[rev-vdW-DF2] reaction MoH2Cp2* → MoH2(Cp)* + (Cp)* on Mo/Si-terminated tetragonal MoSi2(110) (remark: this method puts whole depositions too far uphill): reaction energy (each species adsorbed separately) = -0.28 eV
[rev-vdW-DF2] the reaction H2* → 2 H* on Mo(321) precovered with 3.6 N(CH3)2 per nm², 1.11 nm² cell (remark: not checked against measurements; an adsorbed state may be short-lived; it may split as it lands): reaction energy (each species adsorbed separately) = -1.34 eV
[r2SCAN+rVV10//rev-vdW-DF2] Rh(CH3)(PF3)2* + H* → Rh(PF3)2* + CH4* step on the (100) surface of Rh (remark: this method puts whole depositions too far uphill; a bond is so stretched that an adsorbate may be little more than its pieces; a ligand is bound by another atom than usual): reaction energy (each species adsorbed separately) = 0.03 eV
[RPBE//rev-vdW-DF2] reaction HCl* → Cl* + H* on Si-terminated IrSi(011) (axes b < a < c) precovered with 5.1 OH per nm², supercell area of 1.57 nm² (remark: not checked against measurements): reaction energy (each species adsorbed separately) = -0.34 eV
[optB88-vdW//rev-vdW-DF2] dissociation of adsorbed SiH3CH3 into adsorbed SiH2CH3 and H on the Cl-covered, Si-terminated NiSi2(111) surface (9.5 Cl nm⁻²), supercell area of 1.15 nm² (remark: not checked against measurements; the surface itself rearranges; the layer rearranges into a higher form than its reference, and a lower one may exist): reaction energy (each species adsorbed separately) = 0.67 eV
[RPBE//r2SCAN+rVV10] GaN(0001) with Cl at three quarters of a monolayer relative to the top Ga layer, ligand transfer Cl* + Al(CH3)3 → CH3* + AlCl(CH3)2, which hands CH3 to a top Ga atom (originally bonded to 3 N and 2 Cl), 1.05 nm² supercell (remark: not checked against measurements; other bonds change too; the polar slab has an unscreened field): reaction energy (from the separated reactants to the separated products) = -0.59 eV, desorption energy of the gaseous product = -1.08 eV
[r2SCAN+rVV10//rev-vdW-DF2] reaction Hf(NH3)CpCl* → Hf(NH2)CpCl* + H* on Hf/N-terminated HfN(100) (remark: this method puts whole depositions too far uphill): reaction energy (each species adsorbed separately) = -1.95 eV
[RPBE//rev-vdW-DF2] SiHCl3* → SiHCl2* + Cl* over Si-terminated CoSi2(111) in the presence of 3.6 CO per nm², supercell area of 1.12 nm² (remark: not checked against measurements): reaction energy (each species adsorbed separately) = -0.11 eV
[rev-vdW-DF2//r2SCAN+rVV10] pristine Au(111) surface, reaction WF6 → WF5* + F* (dissociative adsorption), 1.16 nm² supercell (remark: not checked against measurements; a structure isn't fully relaxed): reaction energy (from the separated reactants to the product) = 1.96 eV
[RPBE//rev-vdW-DF2] the reaction CH3N(CH)CH2CN(CH)CH3* → CH3N(C)CH2CN(CH)CH3* + H* on Co(0001) (remark: not checked against measurements): reaction energy (each species adsorbed separately) = -0.54 eV
[rev-vdW-DF2] the reaction Ti(N(CH3)2)2Cl* → Ti(N(CH3)2)Cl* + N(CH3)2* on Si/Ti-terminated Ti5Si3(0001) (remark: this method puts whole depositions too far uphill; the program warned about an electronic state): reaction energy (each species adsorbed separately) = -0.11 eV
[HSE06-D3(BJ)//r2SCAN+rVV10] hydrogen-terminated silicon (111) with one Si-H bond per top-layer atom, etch step (*Si)2SiBr2 → the surface without it + SiBr2(g) (SiBr2 leaving; once the site has reacted with 1 HBr), cell area 1.15 nm² (remark: not checked against measurements): reaction energy (to the adsorbed products, before desorption) = 2.59 eV
[optB88-vdW//rev-vdW-DF2] the reaction CNH* → CN* + H* on Al/Cu-terminated θ-CuAl2(101) (remark: not checked against measurements): reaction energy (each species adsorbed separately) = -0.03 eV
[r2SCAN+rVV10//rev-vdW-DF2] the reaction Ir(cod)(Cp)* + O* → Ir(cod)* + cyclo[CH(O)CHCHCHCH]* on Ir(211), cod: 1,5-cyclooctadiene (remark: this method puts whole depositions too far uphill; an adsorbate's ring lies on the surface, and has nearly left its metal): reaction energy (each species adsorbed separately) = -1.14 eV
[HSE06-D3(BJ)//r2SCAN+rVV10] amorphous Ta2O5 with 4.7×10¹⁴ OH/cm², reaction O-H* + O-AlMeCl* → (O)2AlCl* + CH4 (later ligand exchange; following O-H* + AlMe2Cl → O-AlMeCl* + CH4; the grafted Al is bonded to one O and two OH of the surface), 1.27 nm² supercell (remark: not checked against measurements; one patch of a glass that a learned potential made): reaction energy (to the separated products) = -0.20 eV, reaction energy (to the separated products, at the best site found) = -0.42 eV, reaction energy (to the adsorbed products, before desorption) = -0.44 eV, desorption energy of the gaseous product = 0.24 eV
[r2SCAN+rVV10] hydrogen-terminated germanium (111) with one Ge-H bond per top-layer atom, etch step (*Ge)GeF3 + F2(g) → *GeF + GeF4(g) (F2 breaking the last Ge-Ge back bond; once the site has reacted with 2 HF), cell area 1.25 nm² (remark: not checked against measurements; may include the relief of strain in an etched pit): reaction energy (from the separated reactants to the separated products) = -5.67 eV
[optB88-vdW//rev-vdW-DF2] the reaction AlF3* → AlF2* + F* on Al/Ru-terminated RuAl(110) (remark: this method puts whole depositions too far uphill): reaction energy (each species adsorbed separately) = 0.43 eV
[r2SCAN+rVV10//rev-vdW-DF2] reaction Zr(C2H5)Cp2Cl* + H* → ZrCp2Cl* + C2H6* on Al-terminated D023-ZrAl3(110) (remark: this method puts whole depositions too far uphill): reaction energy (each species adsorbed separately) = -0.78 eV
[rev-vdW-DF2] reaction Sc(MeCp)* → Sc* + (MeCp)* on Sc/Si-terminated ScSi(010) (axes c < a < b) (remark: this method puts whole depositions too far uphill): reaction energy (each species adsorbed separately) = 0.67 eV
[rev-vdW-DF2 on r2SCAN+rVV10 geometries] Si2N2O in the amorphous state, reaction Si-O + H2S → Si-SH + H-O of one molecule with one Si-O bond, one typical bond, r = 1.61 Å, θ(Si–O–Si) = 163°, nearest neighbors of attacked Si: 1 O and 3 N, of leaving O: 2 Si (remark: the same calculation in r2SCAN+rVV10 missed its lab check on reaction energies; a learned potential made the glass; other bonds change too): reaction energy (from the free gas and the empty glass, negative if favourable) = 2.75 eV
[PBE0-D3(BJ) on r2SCAN+rVV10 geometries] GeS2 in the amorphous state, reaction Ge-S + H2 → Ge-H + H-S of one molecule with one Ge-S bond, one typical bond, r = 2.26 Å, θ(Ge–S–Ge) = 82°, nearest neighbors of attacked Ge: 4 S, of leaving S: 2 Ge (remark: the same calculation in r2SCAN+rVV10 missed its lab check on reaction energies; a learned potential made the glass): reaction energy (from the free gas and the empty glass, negative if favourable) = 0.23 eV
[RPBE//r2SCAN+rVV10] α-cristobalite SiO2(101) with a single-silanol density of 4.9 nm⁻², reaction O-GeI3* + H → O-GeI2* + HI (ligand's removal by a hydrogen atom; following O-H* + GeI4 → O-GeI3* + HI; the grafted Ge is bonded to one O of the surface), cell area 1.63 nm² (remark: not checked against measurements): reaction energy (from the separated reactants to the separated products) = -1.19 eV, reaction energy (from the separated reactants to the adsorbed products, before desorption) = -1.07 eV, desorption energy of the gaseous product = -0.12 eV
[optB88-vdW//rev-vdW-DF2] the reaction Mo(C6H6)2(NH3)* → Mo(C6H6)(NH3)* + C6H6* on Mo/N-terminated β-Mo2N(001) (remark: this method puts whole depositions too far uphill; an adsorbate's ring lies on the surface, and has nearly left its metal; close to its periodic image, so may depend on the cell's size): reaction energy (each species adsorbed separately) = -0.49 eV
[RPBE//r2SCAN+rVV10] bare Cu2O(111), reaction ZnEt2 → ZnEt* + Et* (dissociative adsorption), 1.24 nm² cell (remark: not checked against measurements; the reference surface relaxed to a lower form): reaction energy (from the separated reactants to the product) = 0.18 eV, reaction energy (from the separated reactants to the product, at the best site found) = -0.14 eV